* In at the fcc Cu Σ9 (221)[1-10] symmetric tilt GB, one impurity atom per 0.77 nm²: r2SCAN (remark: not checked against measurements) solute segregation energy at the fracture surface, lowest-energy site of both surfaces, relative to a substitutional site in bulk Cu (negative means attraction to the surface) -1.28 eV